Formula; Symmetry; System; Method; Remark; Result
trigonal YSiTe3; No. 162; ultrathin sheet, 2 layers; v2-sregTM; -; E_vac − E_VBM 5.83 eV
monoclinic ScInGaAlAs4; No. 6; -; SevenNet-l3i5 (machine-learned potential); -; formation enthalpy -0.46 eV per atom
CoFCl; P21/m; -; PBEsol+SOC; -; "largest atomic spin magnetic moment 2.573 Bohr magnetons; maximum absolute site-resolved orbital moment m_orb 0.218 Bohr magnetons"
(100)-oriented tetragonal YPdBC surface; No. 129; 11.1 Å film; HSE06; -; calculated energy band gap 0.00 eV
monoclinic Al4Zr2C5; No. 12; substitutional bromine impurity at the carbon site (next to 6 Zr), 1 in 15; r²SCAN; -; electronic density of states near the Fermi level (within about 0.4 eV) 0.163 states/eV per atom
(11-20)-oriented rhombohedral HfSnS2 surface; No. 166; 13.9 Å film; PBEsol; -; workfunction 4.26 eV
monoclinic Sc6Ru5Sn; No. 12; substitutional tungsten impurity at the scandium site (9-fold site), 1 in 12; r2SCAN+SOC; doubtful: it includes the strain energy of another functional's geometry; ΔE_sub 1.39 eV
Rb2TeCl2Br4; I4/m; Sb substituting for Te, 1 in 4; rMS-RPBEl; -; "total spin moment ms of the cell 1 Bohr magnetons; largest atomic spin magnetic moment 0.185 Bohr magnetons"